{"formula": "hexagonal erbium trihydride", "case": "neutral Vac_H (9-fold site), 24-atom cell, Er-rich", "xc": "DFT-PBEsol", "formation energy [eV]": -0.61}
{"formula": "intermetallic AgAu3Cu2Sn2", "sg": "Pm", "case": "neutral Vac_Sn (8-fold site), 32-atom cell, from the pure elements", "xc": "PET-MAD-S 1.6 (machine-learned potential)", "formation energy [eV]": 0.93}
{"formula": "intermetallic IrAg2CuAl4", "sg": "P3m1", "case": "neutral Ir_Al (next to 3 Ir), 32-atom cell, from the pure elements", "xc": "SevenNet-0 (machine-learned potential)", "formation energy [eV]": 0.68}
{"formula": "intermetallic Ca2Ag", "sg": "I4/mcm", "case": "neutral O_i, 24-atom cell, Ag-rich", "xc": "DFT-HSE06", "remark": "doubtful: it includes the strain energy of another functional's geometry", "formation energy [eV]": -5.14}
{"formula": "In5NAs4", "sg": "I-4", "case": "neutral As interstitial, 30-atom cell, from the pure elements", "xc": "DFT-PBEsol", "formation energy [eV]": 2.59}
{"formula": "platinum nickel silicide (Pt2Ni12Si7)", "sg": "P-6", "case": "neutral Vac_Pt (site 2 of 2), 42-atom cell, from the pure elements", "xc": "DFT-HSE06", "remark": "doubtful: it includes the strain energy of another functional's geometry", "formation energy [eV]": 1.61}
{"formula": "K2HSBr", "sg": "P21/m", "case": "neutral S_i, 40-atom cell, from the pure elements", "xc": "r2SCAN+SOC", "remark": "doubtful: it includes the strain energy of another functional's geometry", "formation energy [eV]": 0.71}
{"formula": "magnesium yttrium scandium carbide (MgY2ScC)", "sg": "P4/mmm", "case": "neutral Vac_Y, 30-atom cell, from the pure elements", "xc": "SevenNet-l3i5 (machine-learned potential)", "formation energy [eV]": 2.89}